Simulation summary

formula; space group; functional; result
ThFeCH; Pmmm; DFT-r2SCAN; "crystal density 9.46 g cm⁻³; energy above the convex hull of competing phases 114 meV per atom; cohesive energy 5.43 eV atom⁻¹; density of states at the Fermi energy 0.28 per eV per atom"
Ir2Si3; P21/m; DFT-r2SCAN; V/N 14.5 A^3/atom
NaGaTe2; I-42d; DFT-HSE06; net spin moment 0.00 Bohr magnetons per atom
Au2InSn2Si3; P-3m1; DFT-r2SCAN; V/N 23.0 A^3/atom